Simulation summary

Q: What does r2SCAN give for tetragonal CrNi₃Rh₁₂ in P4/mmm, tetragonal?
A: The Drude plasma energy ħΩ_p is 6.18 eV, the √⟨v_F²⟩ is 4.57 ×10⁵ m/s, the ρλ is 6.31 ×10⁻¹⁶ Ω m², the minimum plasma frequency is 5.68 eV, the ω_p,max is 6.41 eV and the ρλ product along the best axis is 5.87 ×10⁻¹⁶ Ω m².

Q: What does r2SCAN give for cubic W₆Fe₆C in Fd3̄m, cubic?
A: The Drude plasma energy ħΩ_p is 2.21 eV, the √⟨v_F²⟩ is 2.03 ×10⁵ m/s, the ρλ is 22.7 ×10⁻¹⁶ Ω m² and the degree of transport spin polarisation is 6 %.

Task: estimate the r2SCAN result for monoclinic Mg₂HfNb₃N₆ in C2/m, monoclinic.
Answer: Drude plasma energy ħΩ_p 3.35 eV, √⟨v_F²⟩ 3.95 ×10⁵ m/s, ρλ 19.0 ×10⁻¹⁶ Ω m², minimum plasma frequency 2.26 eV, ω_p,max 4.25 eV and ρλ product along the best axis 12.7 ×10⁻¹⁶ Ω m²

Task: estimate the r2SCAN result for trigonal Ta₃VCr₈ in P3m1, trigonal.
Answer: Drude plasma energy ħΩ_p 3.01 eV, √⟨v_F²⟩ 2.38 ×10⁵ m/s, ρλ 13.7 ×10⁻¹⁶ Ω m², minimum plasma frequency 2.96 eV, ω_p,max 3.11 eV and ρλ product along the best axis 11.6 ×10⁻¹⁶ Ω m²

Q: What does r2SCAN give for La3IrGa3 in C2/m?
A: The Drude plasma energy ħΩ_p is 2.34 eV, the √⟨v_F²⟩ is 2.59 ×10⁵ m/s, the ρλ is 25.0 ×10⁻¹⁶ Ω m², the minimum plasma frequency is 2.27 eV, the ω_p,max is 2.43 eV and the ρλ product along the best axis is 23.3 ×10⁻¹⁶ Ω m².

Task: estimate the r2SCAN result for tetragonal TiMn₂Rh₃ in P4/mmm, tetragonal.
Answer: Drude plasma energy ħΩ_p 2.55 eV, √⟨v_F²⟩ 3.09 ×10⁵ m/s, ρλ 24.8 ×10⁻¹⁶ Ω m², minimum plasma frequency 2.20 eV, ω_p,max 2.71 eV and ρλ product along the best axis 22.0 ×10⁻¹⁶ Ω m²

Q: What does r2SCAN give for VCuSn2 in P4/nmm?
A: The Drude plasma energy ħΩ_p is 2.86 eV, the √⟨v_F²⟩ is 3.49 ×10⁵ m/s, the ρλ is 22.7 ×10⁻¹⁶ Ω m², the minimum plasma frequency is 1.90 eV, the ω_p,max is 3.23 eV and the ρλ product along the best axis is 18.0 ×10⁻¹⁶ Ω m².

Q: What does r2SCAN give for cubic Sr₃Ni₄In₄ in I4̄3m, cubic?
A: The Drude plasma energy ħΩ_p is 2.62 eV, the √⟨v_F²⟩ is 3.29 ×10⁵ m/s and the ρλ is 24.4 ×10⁻¹⁶ Ω m².

Task: estimate the r2SCAN result for cubic BiPtS in P2₁3, cubic.
Answer: Drude plasma energy ħΩ_p 2.93 eV, √⟨v_F²⟩ 3.66 ×10⁵ m/s and ρλ 24.1 ×10⁻¹⁶ Ω m²

Task: estimate the r2SCAN result for monoclinic Rh₃AuGe₄ in Pm, monoclinic.
Answer: Drude plasma energy ħΩ_p 3.58 eV, √⟨v_F²⟩ 6.42 ×10⁵ m/s, ρλ 26.6 ×10⁻¹⁶ Ω m², minimum plasma frequency 2.60 eV, ω_p,max 4.96 eV and ρλ product along the best axis 14.4 ×10⁻¹⁶ Ω m²

Q: What does r2SCAN give for orthorhombic WRh₅ in Amm2, orthorhombic?
A: The Drude plasma energy ħΩ_p is 5.41 eV, the √⟨v_F²⟩ is 4.05 ×10⁵ m/s, the ρλ is 7.29 ×10⁻¹⁶ Ω m², the minimum plasma frequency is 3.40 eV, the ω_p,max is 6.75 eV and the ρλ product along the best axis is 5.01 ×10⁻¹⁶ Ω m².

Q: What does r²SCAN+rVV10 give for monoclinic Pt₂RhS₆ in C2/m, monoclinic?
A: The Drude plasma energy ħΩ_p is 1.94 eV, the √⟨v_F²⟩ is 2.74 ×10⁵ m/s, the ρλ is 38.2 ×10⁻¹⁶ Ω m², the minimum plasma frequency is 1.16 eV, the ω_p,max is 2.44 eV and the ρλ product along the best axis is 24.8 ×10⁻¹⁶ Ω m².

Task: estimate the r2SCAN result for tetragonal Pt₃In in I4/mmm, tetragonal.
Answer: Drude plasma energy ħΩ_p 2.67 eV, √⟨v_F²⟩ 2.43 ×10⁵ m/s, ρλ 22.4 ×10⁻¹⁶ Ω m², minimum plasma frequency 2.51 eV, ω_p,max 2.75 eV and ρλ product along the best axis 19.7 ×10⁻¹⁶ Ω m²

Q: What does r2SCAN give for tetragonal YCu₉Sn₂ in P4/mbm, tetragonal?
A: The Drude plasma energy ħΩ_p is 3.02 eV, the √⟨v_F²⟩ is 4.90 ×10⁵ m/s and the ρλ is 28.7 ×10⁻¹⁶ Ω m².

Task: estimate the r2SCAN result for Ce2UNpN6 in P21/c.
Answer: Drude plasma energy ħΩ_p 0.24 eV, √⟨v_F²⟩ 0.57 ×10⁵ m/s, ρλ 618 ×10⁻¹⁶ Ω m², minimum plasma frequency 0.20 eV, ω_p,max 0.27 eV and ρλ product along the best axis 470 ×10⁻¹⁶ Ω m²

Q: What does r2SCAN give for orthorhombic Sr₃Zn₄Sn₄ in Immm, orthorhombic?
A: The Drude plasma energy ħΩ_p is 2.99 eV, the √⟨v_F²⟩ is 6.11 ×10⁵ m/s, the ρλ is 35.5 ×10⁻¹⁶ Ω m², the minimum plasma frequency is 1.14 eV, the ω_p,max is 3.63 eV and the ρλ product along the best axis is 24.3 ×10⁻¹⁶ Ω m².

Task: estimate the r2SCAN result for tetragonal Ta₅NbPt₂ in P4̄m2, tetragonal.
Answer: Drude plasma energy ħΩ_p 2.93 eV, √⟨v_F²⟩ 2.34 ×10⁵ m/s, ρλ 15.3 ×10⁻¹⁶ Ω m², minimum plasma frequency 2.87 eV, ω_p,max 3.04 eV and ρλ product along the best axis 14.6 ×10⁻¹⁶ Ω m²

Q: What does r2SCAN give for Sr2PtGe2 in C2/m?
A: The Drude plasma energy ħΩ_p is 3.14 eV, the √⟨v_F²⟩ is 4.61 ×10⁵ m/s, the ρλ is 25.1 ×10⁻¹⁶ Ω m², the minimum plasma frequency is 1.84 eV, the ω_p,max is 4.24 eV and the ρλ product along the best axis is 14.3 ×10⁻¹⁶ Ω m².

Task: estimate the r²SCAN+rVV10 result for monoclinic BaZnP in C2/m, monoclinic.
Answer: Drude plasma energy ħΩ_p 0.81 eV, √⟨v_F²⟩ 2.17 ×10⁵ m/s, ρλ 190 ×10⁻¹⁶ Ω m², minimum plasma frequency 0.50 eV, ω_p,max 0.95 eV and ρλ product along the best axis 150 ×10⁻¹⁶ Ω m²

Task: estimate the r2SCAN result for orthorhombic Sr₂RuPtIn₄ in Amm2, orthorhombic.
Answer: Drude plasma energy ħΩ_p 3.85 eV, √⟨v_F²⟩ 5.03 ×10⁵ m/s, ρλ 17.7 ×10⁻¹⁶ Ω m², minimum plasma frequency 2.67 eV, ω_p,max 4.65 eV and ρλ product along the best axis 12.1 ×10⁻¹⁶ Ω m²

Task: estimate the r2SCAN result for Hf2NbAg in P4/mmm.
Answer: Drude plasma energy ħΩ_p 4.98 eV, √⟨v_F²⟩ 4.57 ×10⁵ m/s, ρλ 9.42 ×10⁻¹⁶ Ω m², minimum plasma frequency 4.23 eV, ω_p,max 5.31 eV and ρλ product along the best axis 8.24 ×10⁻¹⁶ Ω m²

Q: What does r2SCAN give for tetragonal LaCoGeSi₂ in I4mm, tetragonal?
A: The Drude plasma energy ħΩ_p is 3.44 eV, the √⟨v_F²⟩ is 4.68 ×10⁵ m/s, the ρλ is 20.7 ×10⁻¹⁶ Ω m², the minimum plasma frequency is 3.18 eV, the ω_p,max is 3.56 eV and the ρλ product along the best axis is 20.1 ×10⁻¹⁶ Ω m².

Q: What does r2SCAN give for rhombohedral Y₂Cu₂Se in R3̄m, rhombohedral?
A: The Drude plasma energy ħΩ_p is 3.83 eV, the √⟨v_F²⟩ is 4.77 ×10⁵ m/s, the ρλ is 16.9 ×10⁻¹⁶ Ω m², the minimum plasma frequency is 2.78 eV, the ω_p,max is 4.25 eV and the ρλ product along the best axis is 13.7 ×10⁻¹⁶ Ω m².

Task: estimate the r²SCAN+rVV10 result for LaAuSe in P4/nmm.
Answer: Drude plasma energy ħΩ_p 1.59 eV, √⟨v_F²⟩ 3.90 ×10⁵ m/s, ρλ 84.7 ×10⁻¹⁶ Ω m², minimum plasma frequency 0.91 eV, ω_p,max 1.84 eV and ρλ product along the best axis 66.7 ×10⁻¹⁶ Ω m²

Q: What does r2SCAN give for Zr3PdPt2ZnIn2 in Amm2?
A: The Drude plasma energy ħΩ_p is 3.04 eV, the √⟨v_F²⟩ is 4.91 ×10⁵ m/s, the ρλ is 28.6 ×10⁻¹⁶ Ω m², the minimum plasma frequency is 0.93 eV, the ω_p,max is 5.07 eV and the ρλ product along the best axis is 10.7 ×10⁻¹⁶ Ω m².

Task: estimate the r2SCAN result for orthorhombic Hf₅Ru₆Sn in Immm, orthorhombic.
Answer: Drude plasma energy ħΩ_p 1.30 eV, √⟨v_F²⟩ 3.85 ×10⁵ m/s, ρλ 120 ×10⁻¹⁶ Ω m², minimum plasma frequency 1.01 eV, ω_p,max 1.47 eV and ρλ product along the best axis 99.4 ×10⁻¹⁶ Ω m²

Task: estimate the r2SCAN result for rhombohedral Ti₆CBi in R3̄m, rhombohedral.
Answer: Drude plasma energy ħΩ_p 2.49 eV, √⟨v_F²⟩ 2.96 ×10⁵ m/s, ρλ 24.7 ×10⁻¹⁶ Ω m², minimum plasma frequency 2.17 eV, ω_p,max 3.03 eV and ρλ product along the best axis 17.1 ×10⁻¹⁶ Ω m²

Q: What does r2SCAN give for rhombohedral Mo₁₅Se₁₉ in R3̄c, rhombohedral?
A: The Drude plasma energy ħΩ_p is 0.66 eV, the √⟨v_F²⟩ is 0.99 ×10⁵ m/s, the ρλ is 123 ×10⁻¹⁶ Ω m², the minimum plasma frequency is 0.51 eV, the ω_p,max is 0.73 eV and the ρλ product along the best axis is 107 ×10⁻¹⁶ Ω m².

Task: estimate the r2SCAN result for tetragonal Zr₂RhAu₃ in P4mm, tetragonal.
Answer: Drude plasma energy ħΩ_p 3.26 eV, √⟨v_F²⟩ 3.67 ×10⁵ m/s, ρλ 18.7 ×10⁻¹⁶ Ω m², minimum plasma frequency 2.24 eV, ω_p,max 3.66 eV and ρλ product along the best axis 15.0 ×10⁻¹⁶ Ω m²

Task: estimate the r2SCAN result for orthorhombic La₆IrIn₃ in Pnnm, orthorhombic.
Answer: Drude plasma energy ħΩ_p 1.77 eV, √⟨v_F²⟩ 2.26 ×10⁵ m/s, ρλ 38.1 ×10⁻¹⁶ Ω m², minimum plasma frequency 1.68 eV, ω_p,max 1.87 eV and ρλ product along the best axis 36.6 ×10⁻¹⁶ Ω m²

Q: What does r²SCAN+rVV10 give for PdZr2Te4 in C2/m?
A: The Drude plasma energy ħΩ_p is 2.05 eV, the √⟨v_F²⟩ is 4.00 ×10⁵ m/s, the ρλ is 49.7 ×10⁻¹⁶ Ω m², the minimum plasma frequency is 1.83 eV, the ω_p,max is 2.22 eV and the ρλ product along the best axis is 40.6 ×10⁻¹⁶ Ω m².

Q: What does r2SCAN give for Ca2Ni3CuGa4 in P-4m2?
A: The Drude plasma energy ħΩ_p is 4.90 eV, the √⟨v_F²⟩ is 5.47 ×10⁵ m/s, the ρλ is 11.8 ×10⁻¹⁶ Ω m², the minimum plasma frequency is 3.88 eV, the ω_p,max is 5.34 eV and the ρλ product along the best axis is 9.81 ×10⁻¹⁶ Ω m².